Computed values

At the HISS+SOC level, a thin (11-20)-oriented layer of Br6 Cd1 In1 Tl1 (about 10 Å thick, with Cl for the outermost Br) shows a theoretical band gap of 4.32 eV.

According to PBEsol, orthorhombic Al1 C1 Y1(110) surface (Cmcm) (6.5 Å film) has a theoretical band gap of 0.00 eV.

At the vdW-DF3-opt2 level, monoclinic zirconium(IV) selenide (C2/m) shows a theoretical band gap of 0.00 eV. In the lab, ZrSe2 (P-3m1) shows a band gap of 1.2 eV.

At the HSE06 level, the (001) surface of EuMoO4 (I41/a) (11.5 Å film) shows a theoretical band gap of 0.68 eV.

According to r2SCAN, orthorhombic Ca1 Sr5 Zn6(100) surface (Cmmm) (8.0 Å film) has a theoretical band gap of 0.00 eV.

According to HSE06, trigonal C4 Nb1 Si1 Ti2 (P3m1) has a theoretical band gap of 0.00 eV.

According to MS0, cubic Ru1 Se1 Te1 (P2_13) has a theoretical band gap of 0.72 eV.

According to HSE06, a (100) film of V5Mo2 (about 9 Å thick ({332} on the underlying cubic axes)) has a theoretical band gap of 0.00 eV.

According to HSE06, tetragonal Ba1 Pt1 Zn3(100) surface (I4mm) (8.8 Å film) has a theoretical band gap of 0.00 eV.

At the PBEsol level, monoclinic S2 Sn1 Sr1 (Cm) shows a theoretical band gap of 0.21 eV.

At the HSE06 level, monoclinic Co2 La6 N1(110) surface (C2/m) (14.9 Å film) shows a theoretical band gap of 0.00 eV.

At the HSE06 level, monoclinic Mg3 Sr4 Zn2(110) surface (C2/m) (12.8 Å film) shows a theoretical band gap of 0.00 eV.